Simulation summary

compound	case	theory	remark	result
Ge–O bond cleavage in Ge(SiH3)3-OH (a cluster model of SiGe) by HF2⁻ in aqueous solution	1 M etchant, 3 more waters treated explicitly, associative channel	PBE0-D3(BJ)/SMD//B3LYP-D4	this method missed its lab check	Gibbs free energy of association of the separated reactants into the reactant complex at 25 °C 18.9 kJ/mol; Gibbs energy change at 25 °C on going from the separated reactants to transition state 1 (Ge-F formation accompanied by 2 H transfers) 52.2 kJ/mol; Gibbs energy of the addition intermediate at 25 °C measured from the isolated reactants 29.9 kJ/mol; relative Gibbs energy of the post-reaction complex (25 °C, separated reactants as zero) 8.8 kJ/mol
the aqueous cleavage of the Si-N bond of Si(OH)3-NH2 (a cluster model of silicon nitride) by HF	2 further explicit waters, etchant at 1 mol/L, associative path	r²SCAN-D4/SMD//B3LYP-D4	this method missed its lab check	Gibbs free energy of association of the separated reactants into the reactant complex at 25 °C -11.8 kJ/mol; Gibbs free energy change at 25 °C from the separated reactants to transition state 1 (Si-F bond-forming step) 6.1 kJ/mol; Gibbs energy of the addition intermediate at 25 °C measured from the isolated reactants -52.6 kJ/mol; Gibbs free energy of TS2 (Si–N bond cleavage) relative to the separated reactants at 25 °C -29.4 kJ/mol; relative Gibbs energy of the post-reaction complex (25 °C, separated reactants as zero) -65.9 kJ/mol
the aqueous cleavage of the Si-N bond of Si(OH)3-N(CH3)SiH3 (a cluster model of SiCN) by water (helped by H3PO4)	3 further explicit waters, etchant at 1 mol/L, associative path	ωB97M-V/C-PCM//B3LYP-D4	this method missed its lab check	Gibbs free energy of association of the separated reactants into the reactant complex at 25 °C 19.7 kJ/mol; Gibbs free energy change at 25 °C from the separated reactants to transition state 1 (Si-O bond-forming step) 33.2 kJ/mol; ΔG(INT1, adduct) at 25 °C relative to separated reactants 23.9 kJ/mol; Gibbs free energy of the second intermediate (adduct) relative to the separated reactants at 25 °C 27.4 kJ/mol; relative Gibbs energy of the post-reaction complex (25 °C, separated reactants as zero) -48.3 kJ/mol
reaction of SiF3-H with aqueous H3O⁺ that breaks the Si-H bond by acid hydrolysis	1 M etchant, 3 more waters treated explicitly, associative channel	ωB97M-V/SMD//B3LYP-D4	this method missed its lab check; probably too high, as the hydronium must stay beside the bond	Gibbs free energy of association of the separated reactants into the reactant complex at 25 °C 35.3 kJ/mol; Gibbs energy of the first transition state relative to the separated reactants (2 Si-O bonds form and H transfer, 25 °C) 86.9 kJ/mol; Gibbs energy of the addition intermediate at 25 °C measured from the isolated reactants 60.9 kJ/mol; G(TS2) − G(separated reactants) for the Si–H bond-breaking and H-transfer step at 25 °C 105.3 kJ/mol; relative Gibbs energy of the post-reaction complex (25 °C, separated reactants as zero) -40.3 kJ/mol
aqueous cleavage of the Ge-Ge bond of Ge(OH)-Ge at a corner of a ten-atom cage cut from germanium and capped with H, as on a (111) face (a cluster model of germanium) by water	associative pathway in pure water, 3 extra explicit H2O	ωB97M-V/C-PCM//B3LYP-D4	this method missed its lab check	Gibbs free energy of association of the separated reactants into the reactant complex at 25 °C 26.7 kJ/mol; ΔG(INT1, adduct) at 25 °C relative to separated reactants 134.2 kJ/mol; Gibbs free energy change at 25 °C from the separated reactants to the second intermediate, with the bond broken and a new group bonded to the central atom 142.8 kJ/mol; G_rel of intermediate 3 (bond cleaved, new substituent on the central atom, 25 °C, zero at isolated reactants) 141.6 kJ/mol; relative Gibbs energy of the post-reaction complex (25 °C, separated reactants as zero) 37.1 kJ/mol
Zr–O bond cleavage in Zr(OH)F2-OZr(OH)3 (a cluster model of ZrO2) by OH⁻ in aqueous solution	3 additional explicit water molecules, 1 M etchant, hydrolysis	LC-ωPBE-D3(BJ)/SMD//B3LYP-D4	this method missed its lab check; includes the metal's uptake of water; the metal may hold too few waters; forms with a further bridge, which can be much lower, were left out	Gibbs free energy of association of the separated reactants into the reactant complex at 25 °C -141.5 kJ/mol; free energy barrier to Zr–O bond breaking measured from the isolated reactants at 25 °C -79.7 kJ/mol; relative Gibbs energy of the post-reaction complex (25 °C, separated reactants as zero) -95.7 kJ/mol
Sn–O bond-breaking reaction between OH⁻ and SnF3-OSi(OH)3 (tin silicate in the cluster approximation) under aqueous conditions	3 additional explicit water molecules, 1 M etchant, hydrolysis	r²SCAN-D4/SMD//B3LYP-D4	this method missed its lab check; includes the metal's uptake of water; the metal may hold too few waters; forms with a further bridge, which can be much lower, were left out	Gibbs free energy of association of the separated reactants into the reactant complex at 25 °C -210.5 kJ/mol; free energy barrier to Sn–O bond breaking measured from the isolated reactants at 25 °C -159.0 kJ/mol; relative Gibbs energy of the post-reaction complex (25 °C, separated reactants as zero) -199.6 kJ/mol